When AgGaB4C4 in P2/m is calculated with PBE, the mean distance from the Ga site to its 2 nearest neighbours is 1.998 Å.